DFT results

[DFT-HSE06] Bi12 F5 O16 (space group P-1): size of the largest magnetic moment inside any oxygen atomic sphere = 0.21 μB, size of the largest magnetic moment inside any bismuth atomic sphere = 0.13 μB
[DFT-HSE06] Mn2 O6 Pb1 (space group P-31m): size of the largest magnetic moment inside any manganese atomic sphere = 2.57 μB
[DFT-HSE06] Fe8 Ga1 O16 Zn3 (space group Pm): size of the largest magnetic moment inside any iron atomic sphere = 4.04 μB, size of the largest magnetic moment inside any oxygen atomic sphere = 0.30 μB
[DFT-HSE06] Cu1 Mg9 O10 (space group C2/m): size of the largest magnetic moment inside any copper atomic sphere = 0.77 μB
[DFT-HSE06] Au2 O4 Y1 (space group C2/c): size of the largest magnetic moment inside any gold atomic sphere = 0.49 μB, size of the largest magnetic moment inside any oxygen atomic sphere = 0.13 μB
[DFT-HSE06] CsSrMnBr5 (space group C2/c): size of the largest magnetic moment inside any manganese atomic sphere = 4.45 μB
[DFT-HSE06] Ba4 Mn3 Nd1 O12 (space group R-3m) (remark: 4f moments left out): size of the largest magnetic moment inside any manganese atomic sphere = 2.58 μB
[DFT-HSE06] NiTh6Cl15 (space group Im-3m): size of the largest magnetic moment inside any nickel atomic sphere = 0.46 μB
[DFT-HSE06] In3 S8 Ti1 Zr3 (space group R-3m): size of the largest magnetic moment inside any titanium atomic sphere = 0.78 μB
[DFT-HSE06] Li2 O3 Ru1 (space group C2/m): size of the largest magnetic moment inside any ruthenium atomic sphere = 0.64 μB
[DFT-HSE06] Br6 In1 Rb1 U1 (space group P-31c): size of the largest magnetic moment inside any uranium atomic sphere = 1.95 μB
[DFT-HSE06] Ca3 Cr2 La1 O12 Ti2 (space group P1): size of the largest magnetic moment inside any chromium atomic sphere = 2.36 μB
[DFT-HSE06] Cd1 Co1 F6 Sr1 (space group P-31c): size of the largest magnetic moment inside any cobalt atomic sphere = 2.66 μB
[DFT-HSE06] LiPdF6 (space group R-3): size of the largest magnetic moment inside any palladium atomic sphere = 0.43 μB
[DFT-HSE06] Al1 Cr1 O6 Ta1 (space group P42nm): size of the largest magnetic moment inside any chromium atomic sphere = 1.74 μB
[DFT-HSE06] Mn2 Na6 O15 V4 (space group P2/c): size of the largest magnetic moment inside any manganese atomic sphere = 4.19 μB
[DFT-HSE06] IrOCl3 (space group P42/mnm): size of the largest magnetic moment inside any iridium atomic sphere = 0.58 μB
[DFT-HSE06] Cu1 H1 O5 S1 Tl1 (space group P21/m): size of the largest magnetic moment inside any copper atomic sphere = 0.77 μB
[DFT-HSE06] CdI2-type CoBr2: size of the largest magnetic moment inside any cobalt atomic sphere = 2.68 μB, size of the largest magnetic moment inside any bromine atomic sphere = 0.11 μB [experimental value: ordered moment 2.86 μB (for Co, 4.2 K)]
[DFT-HSE06] beta-U3O8: size of the largest magnetic moment inside any uranium atomic sphere = 0.88 μB
[DFT-HSE06] Br6 Cs2 Na1 U1 (space group Fm-3m): size of the largest magnetic moment inside any uranium atomic sphere = 2.77 μB
[DFT-HSE06] CoSc6Br10 (space group P-1): size of the largest magnetic moment inside any cobalt atomic sphere = 0.94 μB, size of the largest magnetic moment inside any scandium atomic sphere = 0.16 μB
[DFT-HSE06] Cl3 Cu1 F1 Rb2 (space group Amm2): size of the largest magnetic moment inside any copper atomic sphere = 0.67 μB
[DFT-HSE06] Co2 O6 Sr3 (space group C2/c): size of the largest magnetic moment inside any cobalt atomic sphere = 3.03 μB, size of the largest magnetic moment inside any oxygen atomic sphere = 0.16 μB
[DFT-HSE06] CdMn2(P2O7)2 (space group P-1): size of the largest magnetic moment inside any manganese atomic sphere = 3.29 μB
[DFT-HSE06] monoclinic Li3Fe2(PO4)3: size of the largest magnetic moment inside any iron atomic sphere = 4.03 μB
[DFT-HSE06] Br6 Ga2 In1 Ti1 (space group P-1): size of the largest magnetic moment inside any titanium atomic sphere = 0.86 μB
[DFT-HSE06] Cu2 Pa1 Ra2 Se5 (space group C2/m): size of the largest magnetic moment inside any protactinium atomic sphere = 0.94 μB
[DFT-HSE06] Ce1 Co1 F8 Li2 (space group Cmmm): size of the largest magnetic moment inside any cobalt atomic sphere = 2.62 μB
[DFT-HSE06] La2 Mo1 O5 (space group P4/m): size of the largest magnetic moment inside any molybdenum atomic sphere = 0.45 μB
[DFT-HSE06] NaCoMnCl6 (space group C2/c): size of the largest magnetic moment inside any manganese atomic sphere = 3.77 μB, size of the largest magnetic moment inside any cobalt atomic sphere = 2.67 μB
[DFT-HSE06] CoSO4·H2O (space group C2/c): size of the largest magnetic moment inside any cobalt atomic sphere = 2.65 μB